Relaxed structures from a DFT study of interstitial H near the interface of SiO2 on GaN(1-100)

They can include metastable forms and reference structures, such as a clean host or a free molecule. Learned potentials proposed many of the starting structures, and made any amorphous part.

A periodic cell (Ga80H5N80O70Si35, charge -1), relaxed in r2SCAN:
270
Lattice="12.7344 0 0 0 10.3688 0 -0.7418 0.9081 25.2844" pbc="T T T"
N 10.907 4.641 0.444
Ga 10.936 2.686 0.591
N 4.601 4.855 0.631
Ga 10.984 7.927 0.649
Ga 1.424 8.06 0.569
N 1.497 10.055 0.616
Ga 1.43 2.806 0.709
N 7.74 4.616 0.707
N 1.42 4.758 0.677
Ga 7.778 8.02 0.698
N 10.886 9.873 0.683
Ga 4.623 2.898 0.811
Ga 4.583 8.075 0.808
N 4.658 10.028 0.843
Ga 7.765 2.703 0.95
N 7.73 9.987 0.914
Ga 12.551 0.231 1.504
Ga 9.374 5.352 1.544
Ga 12.493 5.431 1.453
N 12.544 2.18 1.595
Ga 2.992 5.498 1.591
N 9.38 7.303 1.631
N 12.602 7.383 1.607
Ga 9.382 0.202 1.728
Ga 3.015 0.293 1.698
N 9.43 2.142 1.739
N 3.017 2.246 1.7
Ga 6.2 5.435 1.653
N 2.95 7.437 1.672
N 6.193 7.378 1.693
Ga 6.185 0.275 1.844
N 6.144 2.215 1.845
Ga 12.531 2.83 3.419
N 2.993 4.823 3.439
N 9.368 4.775 3.43
N 12.526 4.792 3.354
Ga 12.563 8.013 3.427
N 12.553 9.976 3.396
Ga 9.397 2.823 3.523
Ga 2.992 2.867 3.511
N 6.174 4.811 3.501
Ga 2.962 8.035 3.498
Ga 6.185 8.008 3.525
Ga 9.379 7.971 3.463
N 9.373 9.928 3.541
N 2.99 9.993 3.511
Ga 6.175 2.861 3.614
N 6.173 9.957 3.623
Ga 1.369 5.439 4.337
Ga 10.968 5.424 4.346
Ga 10.985 0.227 4.386
Ga 1.374 0.26 4.377
N 1.38 2.216 4.391
N 10.984 2.184 4.424
Ga 7.792 5.429 4.393
Ga 4.567 5.455 4.402
N 1.384 7.388 4.426
N 4.563 7.399 4.43
N 7.788 7.373 4.429
N 10.984 7.374 4.398
Ga 7.795 0.234 4.46
Ga 4.562 0.258 4.462
N 4.561 2.213 4.47
N 7.798 2.193 4.46
Ga 1.376 2.847 6.223
Ga 10.954 2.839 6.242
N 1.376 4.803 6.197
N 4.573 4.808 6.246
N 7.776 4.795 6.241
N 10.949 4.795 6.207
Ga 10.97 8.017 6.236
N 1.382 9.985 6.224
N 10.963 9.971 6.235
Ga 7.783 2.841 6.277
Ga 4.568 2.854 6.28
Ga 1.386 8.029 6.254
Ga 4.561 8.029 6.268
Ga 7.776 8.02 6.261
N 4.559 9.98 6.284
N 7.774 9.971 6.288
Ga -0.206 5.438 7.148
Ga 2.962 5.445 7.138
N -0.202 2.203 7.165
N 2.963 2.208 7.155
N 6.178 2.208 7.175
N 9.371 2.203 7.196
Ga 6.179 5.439 7.155
Ga 9.37 5.432 7.159
N -0.185 7.39 7.212
N 2.967 7.397 7.208
N 6.163 7.39 7.173
N 9.38 7.384 7.167
Ga -0.195 10.616 7.163
Ga 2.96 10.622 7.167
Ga 6.164 10.619 7.167
Ga 9.377 10.615 7.166
Ga -0.221 2.849 8.986
Ga 2.964 2.849 8.974
Ga 9.349 2.848 9.031
Ga 6.174 2.854 9
N -0.22 4.806 8.994
N 2.957 4.807 8.973
N 6.179 4.807 8.998
N 9.359 4.798 9.007
Ga 6.151 8.029 9.009
Ga 9.377 8.029 8.996
N -0.204 9.978 8.999
N 2.959 9.983 8.998
N 6.151 9.979 8.992
N 9.358 9.985 9.002
Ga -0.177 8.03 9.062
Ga 2.96 8.038 9.06
N 1.371 2.19 9.866
N 4.571 2.197 9.87
Ga 7.775 5.42 9.947
Ga 1.371 5.469 9.906
Ga 4.563 5.454 9.872
N 7.77 7.373 9.87
Ga 1.38 10.594 9.941
Ga 4.554 10.606 9.912
Ga 7.741 10.639 9.884
Ga 10.95 10.623 9.922
N 7.747 2.227 9.966
N 10.938 2.215 9.954
Ga 10.934 5.428 9.96
N 4.555 7.403 9.98
N 10.958 7.382 9.964
N 1.403 7.413 10.083
Ga 1.365 2.884 11.642
Ga 4.551 2.858 11.669
N 1.35 4.846 11.713
N 4.562 4.814 11.672
Ga 7.769 8.05 11.656
N 4.527 9.972 11.732
N 7.716 9.996 11.682
N 10.945 9.972 11.739
Ga 7.711 2.851 11.83
Ga 10.939 2.867 11.792
N 7.789 4.794 11.814
N 10.905 4.815 11.813
Ga 4.569 8.037 11.844
Ga 10.954 8.023 11.788
N 1.377 9.947 11.764
Ga 1.404 8.026 12.019
N 2.942 2.241 12.514
N -0.17 2.167 12.63
Ga 2.977 5.417 12.637
N 6.241 7.351 12.616
Ga 9.32 10.601 12.604
N 6.086 2.155 12.735
N 9.335 2.166 12.658
Ga 6.14 5.396 12.655
N 9.315 7.444 12.663
Ga -0.205 10.566 12.709
Ga 2.953 10.632 12.719
Ga 6.128 10.561 12.677
Ga -0.216 5.393 12.759
Ga 9.347 5.463 12.834
N -0.249 7.345 12.924
N 3.086 7.367 13.086
H 9.369 2.433 13.645
O 2.882 4.458 14.141
Si 2.881 2.872 14.161
O 5.957 4.429 14.181
O 6.075 9.553 14.199
O 9.134 9.799 14.2
H 2.865 10.32 14.195
Si 0.027 2.79 14.264
Si 5.738 2.856 14.341
O -0.169 4.376 14.262
Si 6.352 7.981 14.268
Si 9.201 8.204 14.274
O -0.228 9.639 14.286
Si 12.141 8.1 14.539
O 9.533 5.096 14.61
O 1.498 2.315 14.79
O 4.255 2.357 14.819
O 5.183 7.093 14.947
Si 3.595 7.466 14.864
O 7.811 7.613 14.897
O 10.592 7.793 14.957
O 11.625 1.989 15.076
O 6.639 2.196 15.466
O 3.594 8.918 15.611
O 2.817 6.431 15.822
O 0.141 7.398 15.782
Si 9.371 4.775 16.187
O 7.878 4.231 16.432
Si 11.354 2.336 16.638
O 10.388 3.606 16.654
Si 7.265 2.809 16.825
O 8.301 1.651 17.124
Si 3.813 9.188 17.213
O 0.034 2.725 17.306
O 9.562 5.926 17.302
O 10.77 1.039 17.387
Si 0.057 7.591 17.411
Si 2.765 6.422 17.46
O 0.295 9.177 17.616
O 2.681 10.277 17.587
O 5.2 9.737 17.843
O 1.236 6.613 17.939
O 3.634 7.719 17.904
Si 9.33 0.988 18.139
O 6.304 3.095 18.077
O 3.364 5.087 18.136
O 11.474 7.24 18.24
O 8.861 9.849 18.347
Si 1.375 9.974 18.502
Si 10.105 6.522 18.71
Si 0.387 2.493 18.874
O 0.826 0.966 19.115
O 1.583 3.482 19.219
O 8.98 7.5 19.304
O 9.379 1.919 19.45
O 4.125 2.833 19.36
Si 3.061 4.041 19.352
Si 5.577 9.903 19.441
Si 5.719 2.606 19.497
O 1.826 8.954 19.645
O 6.054 1.054 19.708
Si 8.454 8.983 19.666
O 11.846 2.837 19.765
O 6.823 8.942 19.796
O 10.443 5.512 19.955
O 4.272 9.66 20.383
Si 10.577 2.166 20.535
O 6.336 3.411 20.768
O 3.149 4.741 20.795
Si 2.93 8.834 20.802
O 3.391 7.307 20.926
O 9.139 9.654 20.927
O 11.009 0.803 21.191
O 8.182 5.268 21.168
O 5.518 5.845 21.229
Si 9.777 4.96 21.34
O 10.03 3.372 21.483
Si 3.92 5.937 21.519
Si 6.7 4.777 21.555
O -0.507 9.043 21.656
Si 10.606 9.604 21.84
O 2.154 9.279 22.127
H 10.203 8.199 22.175
Si 0.631 9.371 22.73
O 10.36 5.6 22.758
O 3.523 5.824 23.101
O 0.34 10.941 23.129
O 6.71 4.689 23.184
O 10.559 10.247 23.405
O 8.259 11.044 23.841
O 2.668 0.926 23.872
O 5.47 11.087 23.904
O 8.323 6.615 23.968
Si 9.929 6.401 24.105
O 5.673 6.841 24.146
O 0.636 8.498 24.112
Si 9.821 0.968 24.273
Si 1.128 1.323 24.271
Si 6.941 5.868 24.257
O 10.178 2.538 24.377
O 0.849 2.893 24.39
Si 4.078 6.645 24.365
Si 6.914 1.177 24.549
Si 4.075 1.322 24.514
O 10.605 7.78 24.492
O 3.521 8.126 24.523
H 7.089 8.735 24.476
O 4.137 2.919 24.559
O 7.005 2.751 24.672
H 0.711 5.989 24.989

A periodic cell (Ga80H5N80O70Si35, charge -1), relaxed in r2SCAN:
270
Lattice="12.7344 0 0 0 10.3688 0 -0.7418 0.9081 25.2844" pbc="T T T"
N 10.895 4.687 0.421
Ga 10.863 2.67 0.572
N 4.568 4.813 0.641
Ga 1.37 8.02 0.641
Ga 1.373 2.773 0.716
N 7.713 4.579 0.708
N 1.393 4.723 0.688
Ga 7.736 7.985 0.727
Ga 10.934 8.007 0.666
N 1.444 10.008 0.658
Ga 4.571 2.856 0.828
Ga 4.541 8.038 0.829
Ga 7.715 2.655 0.937
N 10.905 9.844 0.876
N 7.663 9.944 0.945
N 4.584 9.994 0.88
Ga 12.475 0.202 1.543
Ga 12.469 5.404 1.482
N 12.479 2.174 1.579
Ga 9.345 5.343 1.554
Ga 2.959 5.461 1.608
N 9.33 7.278 1.639
N 12.554 7.333 1.615
Ga 9.384 0.166 1.683
Ga 2.953 0.26 1.738
N 9.373 2.131 1.729
N 2.957 2.213 1.712
Ga 6.17 5.399 1.665
N 6.141 7.339 1.716
N 2.916 7.399 1.696
Ga 6.13 0.243 1.872
N 6.092 2.185 1.851
Ga 12.49 2.801 3.418
N 9.343 4.749 3.434
N 12.498 4.763 3.371
Ga 12.524 8.002 3.43
Ga 2.953 2.84 3.524
Ga 9.357 2.792 3.515
N 2.966 4.794 3.454
N 6.147 4.782 3.511
Ga 2.932 8.006 3.523
Ga 6.152 7.98 3.543
Ga 9.347 7.973 3.458
N 2.958 9.963 3.546
N 12.552 9.958 3.463
Ga 6.14 2.834 3.62
N 6.132 9.928 3.648
N 9.319 9.922 3.558
Ga 1.34 5.415 4.348
Ga 10.938 5.407 4.35
Ga 1.35 0.237 4.418
Ga 10.947 0.196 4.381
N 1.344 2.195 4.401
N 10.945 2.16 4.423
Ga 4.542 5.429 4.412
Ga 7.77 5.408 4.395
N 7.759 7.35 4.438
N 1.35 7.361 4.438
N 10.948 7.354 4.402
Ga 4.531 0.232 4.484
Ga 7.764 0.211 4.469
N 4.527 2.188 4.48
N 7.761 2.173 4.467
N 4.532 7.371 4.452
Ga 1.354 2.827 6.229
Ga 10.933 2.815 6.237
N 1.361 4.781 6.211
N 7.758 4.774 6.248
N 10.933 4.773 6.214
Ga 10.95 7.999 6.234
N 10.943 9.951 6.248
Ga 4.548 2.832 6.287
Ga 7.761 2.821 6.278
N 4.556 4.785 6.258
Ga 1.366 8.007 6.263
Ga 4.542 8.007 6.283
Ga 7.756 8 6.264
N 7.749 9.95 6.306
N 1.373 9.961 6.263
N 4.541 9.957 6.307
Ga 2.947 5.424 7.148
N 2.945 2.188 7.165
N 6.158 2.187 7.184
N 9.35 2.182 7.198
N 12.511 2.181 7.17
Ga 6.164 5.419 7.16
Ga 9.354 5.412 7.158
Ga 12.512 5.418 7.152
N -0.205 7.368 7.219
N 2.949 7.374 7.224
N 6.145 7.368 7.187
N 9.362 7.362 7.172
Ga 2.947 10.602 7.189
Ga 6.147 10.598 7.18
Ga 9.358 10.594 7.167
Ga 12.519 10.594 7.17
Ga -0.227 2.829 8.986
Ga 2.959 2.832 8.978
Ga 6.166 2.835 9.004
Ga 9.341 2.828 9.027
N -0.22 4.785 9.003
N 2.955 4.789 8.988
N 6.171 4.788 9.009
N 9.352 4.778 9.01
Ga 6.144 8.011 9.017
Ga 9.37 8.011 8.993
N -0.208 9.959 9.011
N 2.959 9.964 9.021
N 6.144 9.96 9.01
N 9.351 9.965 9.009
Ga -0.183 8.011 9.062
Ga 2.955 8.019 9.07
N 1.367 2.172 9.87
N 4.566 2.181 9.881
Ga 1.369 5.45 9.916
Ga 4.558 5.436 9.885
Ga 7.77 5.402 9.945
N 7.766 7.354 9.876
Ga 1.376 10.577 9.947
Ga 4.552 10.59 9.927
Ga 7.738 10.62 9.889
Ga 10.943 10.604 9.92
N 7.74 2.207 9.97
N 10.93 2.194 9.952
Ga 10.931 5.408 9.953
N 4.55 7.385 9.997
N 10.952 7.361 9.963
N 1.399 7.394 10.093
Ga 1.38 2.868 11.64
Ga 4.557 2.844 11.674
N 1.365 4.831 11.729
N 4.564 4.802 11.693
Ga 7.779 8.034 11.655
N 7.725 9.979 11.692
N 10.949 9.951 11.74
Ga 7.717 2.832 11.827
Ga 10.941 2.846 11.78
N 7.792 4.775 11.814
N 10.913 4.793 11.807
Ga 10.961 8.003 11.778
N 1.388 9.93 11.773
N 4.536 9.957 11.751
Ga 4.58 8.023 11.854
Ga 1.413 8.01 12.018
N 2.954 2.224 12.525
N -0.163 2.145 12.61
N 6.257 7.335 12.624
Ga 9.329 10.582 12.609
N 6.094 2.141 12.742
N 9.341 2.147 12.658
Ga 2.986 5.41 12.667
Ga 6.15 5.379 12.661
N 9.327 7.421 12.662
Ga -0.201 10.545 12.699
Ga 6.139 10.546 12.684
Ga 2.96 10.612 12.731
Ga -0.212 5.366 12.758
Ga 9.354 5.44 12.812
N -0.239 7.321 12.916
N 3.109 7.369 13.118
H 9.377 2.422 13.642
Si 0.034 2.753 14.24
Si 2.892 2.857 14.167
O 2.881 4.444 14.17
O 5.981 4.417 14.197
O 6.113 9.538 14.211
O 9.168 9.773 14.207
H 2.877 10.286 14.209
Si 5.753 2.844 14.343
O -0.178 4.337 14.261
Si 6.386 7.963 14.27
Si 9.228 8.178 14.269
O -0.221 9.619 14.28
Si 12.16 8.077 14.519
O 9.543 5.039 14.584
O 1.504 2.282 14.773
O 4.27 2.35 14.832
Si 3.645 7.49 14.889
O 7.842 7.59 14.905
O 11.628 1.924 15.036
O 5.221 7.078 14.962
O 10.617 7.756 14.956
O 6.67 2.182 15.461
O 3.708 8.928 15.683
O 2.856 6.463 15.847
O 0.188 7.386 15.756
Si 9.431 4.735 16.16
O 7.951 4.189 16.48
Si 11.41 2.297 16.592
O 10.452 3.569 16.63
Si 7.321 2.76 16.816
O 8.344 1.57 17.094
O 0.13 2.677 17.175
O 9.688 5.909 17.235
Si 3.943 9.179 17.286
O 10.831 1.058 17.447
Si 0.139 7.623 17.371
Si 2.811 6.436 17.478
O 0.484 9.195 17.54
O 2.865 10.325 17.67
O 1.269 6.604 17.943
O 3.658 7.728 17.965
O 5.338 9.628 17.997
O 6.383 3.003 18.089
O 3.479 5.125 18.137
Si 9.394 1.131 18.2
O 11.508 7.388 18.178
Si 1.502 10.004 18.486
Si 10.154 6.612 18.608
Si 0.513 2.515 18.736
O 8.967 10.079 18.745
O 0.886 0.988 19.065
O 1.717 3.484 19.052
O 8.934 7.561 19.066
O 9.442 2.276 19.349
Si 3.168 4.051 19.32
O 4.216 2.836 19.366
Si 5.799 2.58 19.526
O 11.996 2.991 19.605
Si 5.653 9.864 19.602
O 1.868 8.999 19.672
O 6.089 1.032 19.818
Si 8.561 8.941 19.799
O 10.491 5.725 19.936
O 6.951 8.988 20.058
Si 10.702 2.429 20.371
O 4.318 9.61 20.51
O 11.068 0.919 20.815
O 6.436 3.415 20.759
O 3.173 4.712 20.782
O 3.394 7.266 20.933
Si 2.938 8.794 20.852
O 8.243 5.288 21.148
O 9.483 9.148 21.118
Si 9.861 5.138 21.322
O 5.538 5.81 21.256
O 10.345 3.597 21.425
Si 3.934 5.898 21.54
Si 6.763 4.777 21.563
Si 10.756 9.972 21.735
O 12.051 8.981 21.813
H 8.894 1.962 22.1
O 2.053 9.158 22.144
O 10.383 5.824 22.72
Si 0.578 9.271 22.829
O 3.486 5.784 23.102
O 6.79 4.649 23.181
O 10.39 10.604 23.166
O 0.254 10.838 23.176
Si 9.329 1.446 23.403
O 8.021 10.909 23.8
O 5.319 11.001 23.933
O 2.56 11.222 23.894
O 8.282 6.617 23.961
Si 9.894 6.496 24.131
O 5.632 6.76 24.116
O 0.586 8.394 24.18
Si 1.03 1.258 24.326
O 9.84 2.685 24.296
Si 6.928 5.835 24.27
O 0.73 2.825 24.396
Si 4.043 6.597 24.381
O 10.451 7.957 24.393
O 3.498 8.083 24.534
H 6.958 8.673 24.51
Si 6.757 1.091 24.589
Si 3.955 1.272 24.551
O 4 2.869 24.565
O 6.84 2.672 24.672
H 0.681 5.97 25.007

A periodic cell (Ga80H5N80O70Si35, charge -1), relaxed in r2SCAN:
270
Lattice="12.7344 0 0 0 10.3688 0 -0.7418 0.9081 25.2844" pbc="T T T"
N 10.896 4.702 0.386
Ga 10.906 2.724 0.552
N 4.568 4.843 0.612
Ga 10.94 7.938 0.649
Ga 1.401 8.019 0.624
N 10.872 9.876 0.575
N 1.474 10.005 0.614
Ga 1.404 2.777 0.66
N 7.707 4.606 0.676
N 1.4 4.733 0.658
Ga 7.74 8.022 0.677
Ga 4.592 2.883 0.789
Ga 4.558 8.065 0.817
N 4.623 10.017 0.824
Ga 7.735 2.698 0.928
N 7.702 9.993 0.884
Ga 12.478 5.412 1.447
Ga 12.518 0.226 1.463
Ga 9.341 5.359 1.509
N 12.51 2.178 1.557
Ga 6.172 5.424 1.631
Ga 2.969 5.47 1.587
N 9.341 7.311 1.615
N 12.551 7.362 1.599
Ga 9.371 0.206 1.67
Ga 2.988 0.278 1.689
N 2.981 2.229 1.678
N 9.411 2.152 1.705
N 2.933 7.41 1.689
N 6.169 7.369 1.687
Ga 6.156 0.269 1.823
N 6.112 2.208 1.824
N 12.513 4.778 3.339
Ga 12.517 2.815 3.395
N 2.978 4.804 3.433
N 9.356 4.772 3.399
Ga 9.359 7.969 3.448
Ga 12.538 8.002 3.421
N 12.534 9.967 3.361
Ga 2.972 2.85 3.495
Ga 9.382 2.818 3.498
N 6.16 4.802 3.483
Ga 2.95 8.021 3.507
Ga 6.17 7.997 3.518
N 9.366 9.929 3.493
N 2.976 9.979 3.502
Ga 6.157 2.852 3.597
N 6.159 9.948 3.602
Ga 1.356 5.423 4.332
Ga 10.953 5.414 4.33
Ga 1.357 0.245 4.361
Ga 7.788 0.226 4.432
Ga 10.971 0.219 4.363
N 1.361 2.201 4.377
N 7.786 2.186 4.439
N 10.97 2.177 4.403
Ga 4.556 5.441 4.392
Ga 7.781 5.42 4.373
N 1.362 7.376 4.418
N 4.552 7.386 4.428
N 7.775 7.365 4.417
N 10.962 7.365 4.385
Ga 4.551 0.246 4.452
N 4.545 2.201 4.455
Ga 1.374 2.833 6.215
Ga 10.956 2.827 6.228
N 1.375 4.789 6.19
N 4.569 4.795 6.235
N 7.777 4.785 6.222
N 10.952 4.784 6.191
Ga 1.382 8.015 6.25
Ga 10.967 8.006 6.226
N 1.38 9.972 6.21
N 10.965 9.961 6.213
Ga 4.564 2.841 6.271
Ga 7.783 2.83 6.262
Ga 4.558 8.017 6.265
Ga 7.773 8.009 6.251
N 4.559 9.968 6.272
N 7.777 9.963 6.264
Ga -0.204 5.423 7.146
Ga 2.962 5.43 7.138
Ga 6.178 5.427 7.14
Ga 9.373 5.419 7.144
N -0.202 2.19 7.161
N 2.962 2.196 7.152
N 6.178 2.196 7.161
N 9.374 2.192 7.182
N -0.188 7.376 7.204
N 2.965 7.384 7.204
N 6.162 7.379 7.164
N 9.379 7.372 7.154
Ga -0.194 10.603 7.154
Ga 2.96 10.609 7.16
Ga 6.167 10.607 7.154
Ga 9.38 10.605 7.15
Ga -0.203 2.833 8.991
Ga 2.978 2.836 8.978
Ga 6.185 2.841 8.991
Ga 9.368 2.834 9.024
N -0.202 4.79 8.994
N 2.969 4.794 8.974
N 6.184 4.794 8.979
N 9.375 4.785 8.99
Ga 6.158 8.018 9.003
Ga 9.389 8.016 8.984
N -0.186 9.963 8.989
N 2.973 9.97 8.991
N 6.163 9.968 8.979
N 9.375 9.973 8.985
Ga -0.163 8.013 9.058
Ga 2.97 8.023 9.061
N 1.39 2.177 9.88
N 4.588 2.187 9.875
N 7.764 2.212 9.949
Ga 1.386 5.45 9.922
Ga 4.576 5.44 9.874
Ga 7.783 5.408 9.919
N 7.78 7.362 9.853
Ga 1.397 10.579 9.943
Ga 4.568 10.595 9.909
Ga 7.758 10.626 9.87
Ga 10.967 10.61 9.913
N 10.957 2.201 9.958
Ga 10.948 5.409 9.956
N 4.566 7.392 9.982
N 10.969 7.365 9.95
N 1.417 7.396 10.084
Ga 7.79 8.042 11.639
Ga 4.589 2.848 11.682
Ga 1.407 2.862 11.668
N 1.382 4.825 11.736
N 4.586 4.806 11.677
N 4.553 9.963 11.728
N 7.744 9.986 11.668
N 10.975 9.956 11.726
Ga 7.746 2.837 11.813
Ga 10.977 2.844 11.809
N 7.799 4.779 11.767
N 10.925 4.793 11.813
Ga 10.979 8.006 11.774
N 1.41 9.932 11.765
Ga 4.591 8.027 11.854
Ga 1.431 8.01 12.028
N 2.991 2.229 12.546
N 6.271 7.342 12.611
N 9.336 7.436 12.637
Ga 9.349 10.586 12.594
N -0.126 2.141 12.658
N 6.137 2.143 12.736
N 9.365 2.152 12.659
Ga 3.011 5.416 12.661
Ga 6.173 5.385 12.65
Ga -0.178 10.545 12.709
Ga 2.985 10.616 12.731
Ga 6.159 10.553 12.665
Ga -0.196 5.353 12.775
Ga 9.34 5.456 12.782
N -0.225 7.308 12.904
N 3.117 7.369 13.118
H 9.375 2.417 13.648
Si 2.967 2.873 14.193
O 6.034 4.418 14.176
O 2.958 4.461 14.168
O 6.101 9.547 14.187
O 9.19 9.778 14.187
H 2.904 10.278 14.206
Si 0.087 2.74 14.312
O -0.196 4.318 14.279
Si 6.387 7.976 14.262
Si 9.236 8.181 14.256
O -0.188 9.592 14.265
Si 5.842 2.844 14.357
Si 12.174 8.058 14.515
O 9.263 5.146 14.558
O 1.582 2.335 14.833
O 4.352 2.355 14.839
O 5.229 7.078 14.946
Si 3.65 7.479 14.916
O 7.843 7.63 14.899
O 10.625 7.745 14.93
O 11.796 1.83 15.145
O 6.805 2.215 15.461
O 0.191 7.352 15.744
O 3.709 8.924 15.687
O 2.877 6.453 15.886
Si 9.247 4.713 16.109
O 10.084 3.342 16.193
Si 11.217 2.294 16.589
O 7.778 4.298 16.644
Si 7.227 2.808 16.924
O 9.809 5.756 17.196
Si 3.9 9.21 17.295
O 10.668 1.035 17.412
O -0.341 3.035 17.395
Si 0.113 7.614 17.363
O 8.191 1.679 17.461
Si 2.788 6.447 17.525
O 0.478 9.179 17.495
O 2.824 10.369 17.625
O 6.056 3.004 18.006
O 1.236 6.603 17.957
O 3.588 7.775 17.994
O 5.296 9.652 18.004
O 11.463 7.399 18.139
O 3.456 5.157 18.225
Si 9.374 1.141 18.41
Si 1.428 10.098 18.412
Si 10.122 6.581 18.55
O 0.739 1.095 18.807
Si 0.29 2.643 18.841
O 8.923 10.04 18.812
O 8.851 7.519 18.902
O 1.598 3.546 18.951
Si 3.031 4.053 19.357
Si 5.659 2.598 19.516
O 4.06 2.822 19.498
O 9.577 2.195 19.579
Si 5.625 9.871 19.611
O 1.789 9.207 19.695
O 6.005 1.059 19.843
Si 8.519 8.841 19.779
O 10.419 5.757 19.915
O 12.041 2.956 20.036
O 6.905 8.964 20.059
O 4.295 9.572 20.523
O 11.007 10.925 20.62
O 6.389 3.506 20.656
Si 10.746 2.298 20.836
O 2.983 4.702 20.833
O 3.218 7.249 20.801
Si 2.872 8.816 20.808
O 8.072 5.568 21.081
O 9.436 8.868 21.136
O 5.372 5.841 21.215
Si 9.674 5.19 21.252
O 9.853 3.643 21.421
Si 6.663 4.878 21.47
Si 3.773 5.925 21.491
Si 10.736 9.749 21.655
O 12.055 8.782 21.855
H 11.256 2.143 22.216
O 2.052 9.083 22.17
O 10.297 5.876 22.646
Si 0.569 9.166 22.828
O 6.73 4.707 23.101
O 3.398 5.88 23.083
O 10.448 10.381 23.14
O 0.277 10.744 23.184
O 2.621 0.868 23.831
O 8.194 11.05 23.798
O 5.418 11.078 23.878
O 8.255 6.658 23.985
Si 9.869 6.503 24.061
O 5.612 6.801 24.107
Si 9.763 1.009 24.171
Si 6.898 5.854 24.216
O 0.596 8.314 24.207
Si 1.08 1.233 24.253
Si 4.021 6.647 24.346
O 10.075 2.577 24.351
O 0.772 2.798 24.361
O 10.458 7.943 24.379
Si 6.856 1.184 24.52
Si 4.017 1.298 24.487
O 4.047 2.896 24.532
O 3.5 8.139 24.527
H 7.003 8.733 24.456
O 6.919 2.76 24.643
H 0.691 6 24.983
